DFT results

Compound  Symmetry  System  Theory  Remark  Highest Γ-point phonon frequency [cm⁻¹]
L21 MnRu2Sn  -  -  r2SCAN meta-GGA  not the ground state; without LO-TO splitting  229
AlPt3  Pm-3m  uniaxial strain ε = -0.75% along [111]  HSE06 hybrid DFT  without LO-TO splitting  221
Ti2Cu  I4/mmm  -  GGA-PBEsol  without LO-TO splitting  295
LuTaO4 (lutetium orthotantalate)  P2/c  uniaxial strain ε = +0.8% along [010]  GGA-PBEsol  without LO-TO splitting  805
ScSn2  Cmcm  -  DFT-LDA  without LO-TO splitting  227
Li2AgBiBr6  R3  on the lattice of Li2AgBiCl6  GGA-PBEsol  without LO-TO splitting  340
Ti2AlSi  P4/mmm  -  N12  without LO-TO splitting  389
BeCdGe2As4  I-4  -  SevenNet-0 (machine-learned potential)  without LO-TO splitting  410
SnI2 (stannous iodide)  P3m1  -  r²SCAN+rVV10  without LO-TO splitting  152
AgKSe  P4/nmm  +3.6% [001]/[110] shear strain  PET-OMAD-S (machine-learned potential)  without LO-TO splitting  148
Al2Te5  Cmc21  -  r²SCAN+D3(BJ)  without LO-TO splitting  387
CrGaRu2  Fm-3m  -  SevenNet-l3i5 (machine-learned potential)  without LO-TO splitting  228
Lu2HfO5  C2/c  on the lattice of Lu2TiO5  GGA-PBEsol  without LO-TO splitting  791
B2Ba2O6Sr  R-3m  -  DFT-LDA  without LO-TO splitting  1243
CuGaRhTi  F-43m  under biaxial strain of +2.4% in the (111) plane  HSE06 hybrid DFT  without LO-TO splitting  239
Au2CdCuSc2  I4/mmm  -  BEEF-vdW  without LO-TO splitting  236